First-principles data

trigonal TaMoN2(10-10) (P-3m1, No. 164), 9.9 Å film | r2SCAN meta-GGA | theoretical band gap E_g 0.0 eV
orthorhombic NiSi2P3(010) (Imm2, No. 44), 11.1 Å film | optB86b-vdW (remark: doubtful: it includes the strain energy of another functional's geometry) | E_surf 1.0 J m-2
rhombohedral AuAgAl (R3m, No. 160) | GGA-PBEsol | a-axis lattice constant 2.976 Å | c-axis length 19.39 Å | density 11.11 g/cm^3 | average distance from each atom to its closest neighbor 2.667 Å | shortest interatomic distance 2.651 Å
CdSe, (110) film, about 9 Å thick, with S for the outermost Se | r2SCAN meta-GGA | theoretical smallest valence-to-conduction band gap at the same k-point 1.788 eV
trigonal WMoS4 (P-3m1, No. 164) | PBE+D3(BJ) | a-axis lattice constant 3.151 Å | c-axis length 24.20 Å
monoclinic Hf3ZrS5Se3 (Pm, No. 6) | r²SCAN+D3(BJ) | CBM effective mass 0.51 m₀
triclinic GaAl4AsSb4(010) (P1, No. 1), 8.7 Å film | r2SCAN meta-GGA | average distance from each atom to its closest neighbor 2.569 Å | film thickness measured between the outermost atomic centers 7.141 Å | shortest interatomic distance 2.422 Å
trigonal TiSn2S2Se4 (P3m1, No. 156), Nb replacing Sn (next to 6 S), 12.5% Nb | optB88-vdW | theoretical energy of the lowest unoccupied state relative to the highest occupied state 0.000 eV